Crystal & Symmetry & Functional & Average Bader volume of C [Å³] & Average Bader volume of H [Å³] & Average Bader volume of O [Å³] & Average Bader volume of S [Å³] & Average Bader volume of Br [Å³] \\
\hline
C12H6Br4O4S & C2/c & r²SCAN+rVV10 & 9.7 & 4.9 & 17.0 & 6.9 & 35.2 \\